According to DFT-r2SCAN, TiMnGa5 (space group P4/mmm) has a Ti 3d electron count per atom (filled states) of 3.1, a normalized first moment of the occupied Ti 3d projected density of states about EF of -2.19 eV, a Mn 3d electron count per atom (filled states) of 5.9, a normalized first moment of the occupied Mn 3d projected density of states about EF of -2.71 eV, a Ga 4s electron count per atom (filled states) of 1.1 and a normalized first moment of the occupied Ga 4s projected density of states about EF of -7.06 eV.

At the DFT-r2SCAN level, Dy2SiO4Se (space group Pbcm) shows a Dy 5d electron count per atom (filled states) of 1.3, a dysprosium 5d band centre (filled states only, valence band top at zero) of -4.73 eV, a Si 3p electron count per atom (filled states) of 0.9, a silicon 3p band centre (filled states only, valence band top at zero) of -6.93 eV, an O 2p electron count per atom (filled states) of 5.0 and an oxygen 2p band centre (filled states only, valence band top at zero) of -5.34 eV.

According to DFT-r2SCAN, Gd3Al4CmO12 (space group Pm) has a Cm 6d PDOS per atom integrated over occupied states of 1.2, a center of gravity of occupied Cm 6d states relative to the valence band edge Ev of -3.48 eV, a Cm 5f PDOS per atom integrated over occupied states of 7.1, a center of gravity of occupied Cm 5f states relative to the valence band edge Ev of -0.85 eV, an O 2p electron count per atom (filled states) of 5.0 and an oxygen 2p band centre (filled states only, valence band top at zero) of -2.95 eV.

According to r2SCAN+rVV10, C14H24CuN2O10S4 (space group P-1) has a N 2p electron count per atom (filled states) of 3.6, a nitrogen 2p band centre (filled states only, valence band top at zero) of -5.17 eV, a H 1s electron count per atom (filled states) of 0.6, a hydrogen 1s band centre (filled states only, valence band top at zero) of -5.81 eV, a Cu 3d electron count per atom (filled states) of 9.3 and a copper 3d band centre (filled states only, valence band top at zero) of -1.90 eV.

According to r2SCAN+rVV10, Cs3Nd2HoTe6 (space group C2/m) has a Te 5p electron count per atom (filled states) of 4.8 and a tellurium 5p band centre (filled states only, valence band top at zero) of -1.53 eV.

According to r2SCAN+rVV10, C10H9N3O2S2 (space group P-1) has a N 2p electron count per atom (filled states) of 3.3, a nitrogen 2p band centre (filled states only, valence band top at zero) of -5.74 eV, a S 3p electron count per atom (filled states) of 4.1 and a sulfur 3p band centre (filled states only, valence band top at zero) of -3.18 eV.

According to DFT-r2SCAN, BaAg2Ga2 (space group I4/mmm) has a Ba 5p electron count per atom (filled states) of 6.0, a normalized first moment of the occupied Ba 5p projected density of states about EF of -13.59 eV, an Ag 4d electron count per atom (filled states) of 9.8, a normalized first moment of the occupied Ag 4d projected density of states about EF of -4.98 eV, a Ga 4s electron count per atom (filled states) of 1.4 and a normalized first moment of the occupied Ga 4s projected density of states about EF of -6.22 eV.

At the DFT-r2SCAN level, Fe4Rh2Pd2Pt (space group C2/m) shows a Fe 3d electron count per atom (filled states) of 6.5, a normalized first moment of the occupied Fe 3d projected density of states about EF of -3.41 eV, a Rh 4d electron count per atom (filled states) of 8.4, a normalized first moment of the occupied Rh 4d projected density of states about EF of -2.65 eV, a Pd 4d electron count per atom (filled states) of 9.3 and a normalized first moment of the occupied Pd 4d projected density of states about EF of -3.39 eV.

According to DFT-r2SCAN, ScNiRhCu (space group Pmmm) has a Sc 3d electron count per atom (filled states) of 2.0, a normalized first moment of the occupied Sc 3d projected density of states about EF of -2.47 eV, a Ni 3d electron count per atom (filled states) of 8.9, a normalized first moment of the occupied Ni 3d projected density of states about EF of -1.35 eV, a Rh 4d electron count per atom (filled states) of 8.5 and a normalized first moment of the occupied Rh 4d projected density of states about EF of -2.33 eV.

At the DFT-r2SCAN level, Ru3Rh (space group P-6m2) shows a Ru 4d electron count per atom (filled states) of 7.1, a normalized first moment of the occupied Ru 4d projected density of states about EF of -3.33 eV, a Rh 4d electron count per atom (filled states) of 8.1 and a normalized first moment of the occupied Rh 4d projected density of states about EF of -3.30 eV.

According to r2SCAN+rVV10, LaSb3 (space group Pm-3m) has a La 5d electron count per atom (filled states) of 2.2, a La 4f electron count per atom (filled states) of 0.3, a normalized first moment of the occupied La 4f projected density of states about EF of -1.28 eV, a Sb 5s electron count per atom (filled states) of 1.7, a normalized first moment of the occupied Sb 5s projected density of states about EF of -9.15 eV and a Sb 5p electron count per atom (filled states) of 3.2.

According to DFT-r2SCAN, Sc6MgIn5 (space group Immm) has a Sc 3d electron count per atom (filled states) of 1.9, a normalized first moment of the occupied Sc 3d projected density of states about EF of -1.54 eV, an In 5s electron count per atom (filled states) of 1.2, a normalized first moment of the occupied In 5s projected density of states about EF of -6.10 eV, an In 5p electron count per atom (filled states) of 2.6 and a normalized first moment of the occupied In 5p projected density of states about EF of -2.53 eV.

According to DFT-r2SCAN, Sr4CuTi3O12 (space group Im-3m) has a Cu 3d electron count per atom (filled states) of 8.8, a normalized first moment of the occupied Cu 3d projected density of states about EF of -4.08 eV, a Ti 3d electron count per atom (filled states) of 2.0, a normalized first moment of the occupied Ti 3d projected density of states about EF of -3.31 eV, an O 2p electron count per atom (filled states) of 5.0 and a normalized first moment of the occupied O 2p projected density of states about EF of -2.22 eV.

At the DFT-r2SCAN level, Sr3Au3Zn8 (space group Immm) shows an Au 5d electron count per atom (filled states) of 9.8, a normalized first moment of the occupied Au 5d projected density of states about EF of -4.85 eV, a Zn 3d electron count per atom (filled states) of 10 and a normalized first moment of the occupied Zn 3d projected density of states about EF of -7.50 eV.

According to DFT-r2SCAN, ZrCrSi (space group Pnma) has a Zr 4d electron count per atom (filled states) of 3.2, a normalized first moment of the occupied Zr 4d projected density of states about EF of -2.01 eV, a Cr 3d electron count per atom (filled states) of 5.0, a normalized first moment of the occupied Cr 3d projected density of states about EF of -1.93 eV, a Si 3p electron count per atom (filled states) of 3.1 and a normalized first moment of the occupied Si 3p projected density of states about EF of -2.98 eV.

According to r2SCAN+rVV10, CdInI3 (space group C2/m) has a Cd 4d electron count per atom (filled states) of 10, a cadmium 4d band centre (filled states only, valence band top at zero) of -8.36 eV, an In 5s electron count per atom (filled states) of 2.0, an indium 5s band centre (filled states only, valence band top at zero) of -2.65 eV, an In 5p electron count per atom (filled states) of 1.0 and an I 5p electron count per atom (filled states) of 5.4.

According to r2SCAN+rVV10, CsAuThTe3 (space group Cmcm) has a Cs 5p electron count per atom (filled states) of 6.0, a cesium 5p band centre (filled states only, valence band top at zero) of -8.69 eV, an Au 5d electron count per atom (filled states) of 9.7, a gold 5d band centre (filled states only, valence band top at zero) of -3.93 eV, a Th 6d electron count per atom (filled states) of 2.5 and a Th 5f electron count per atom (filled states) of 0.6.

According to DFT-r2SCAN, RuIr2Ga3 (space group Cmmm) has a Ru 4d electron count per atom (filled states) of 7.5, a normalized first moment of the occupied Ru 4d projected density of states about EF of -2.31 eV, an Ir 5d electron count per atom (filled states) of 8.1, a normalized first moment of the occupied Ir 5d projected density of states about EF of -3.20 eV, a Ga 4s electron count per atom (filled states) of 1.0 and a normalized first moment of the occupied Ga 4s projected density of states about EF of -8.16 eV.

At the DFT-r2SCAN level, Gd2W2O9 (space group Cmcm) shows a Gd 5d electron count per atom (filled states) of 1.1, a gadolinium 5d band centre (filled states only, valence band top at zero) of -2.58 eV, a Gd 4f electron count per atom (filled states) of 7.1, a gadolinium 4f band centre (filled states only, valence band top at zero) of -2.37 eV, a W 5d electron count per atom (filled states) of 3.0 and a tungsten 5d band centre (filled states only, valence band top at zero) of -4.66 eV.

At the DFT-r2SCAN level, K4NaU3O12 (space group Im-3m) shows an O 2p electron count per atom (filled states) of 4.6 and a normalized first moment of the occupied O 2p projected density of states about EF of -2.05 eV.

According to r2SCAN+rVV10, C18H6Ag2N14 (space group P21/c) has an Ag 4d electron count per atom (filled states) of 9.8, a silver 4d band centre (filled states only, valence band top at zero) of -1.94 eV, a C 2p electron count per atom (filled states) of 2.4, a carbon 2p band centre (filled states only, valence band top at zero) of -5.95 eV, a N 2p electron count per atom (filled states) of 3.4 and a nitrogen 2p band centre (filled states only, valence band top at zero) of -4.53 eV.

At the DFT-r2SCAN level, CaMg5Ag6 (space group Immm) shows an Ag 4d electron count per atom (filled states) of 9.9 and a normalized first moment of the occupied Ag 4d projected density of states about EF of -5.30 eV.

At the DFT-r2SCAN level, Sc6SiTe3Se2 (space group C2/m) shows a Sc 3d electron count per atom (filled states) of 1.9, a normalized first moment of the occupied Sc 3d projected density of states about EF of -2.77 eV, a Si 3p electron count per atom (filled states) of 3.4, a normalized first moment of the occupied Si 3p projected density of states about EF of -2.45 eV, a Te 5s electron count per atom (filled states) of 1.7 and a normalized first moment of the occupied Te 5s projected density of states about EF of -12.45 eV.

At the DFT-r2SCAN level, BaPd2InGa (space group P4/nmm) shows a Ba 5p electron count per atom (filled states) of 5.9, a normalized first moment of the occupied Ba 5p projected density of states about EF of -13.47 eV, a Pd 4d electron count per atom (filled states) of 9.4, a normalized first moment of the occupied Pd 4d projected density of states about EF of -3.06 eV, an In 5s electron count per atom (filled states) of 1.3 and a normalized first moment of the occupied In 5s projected density of states about EF of -5.39 eV.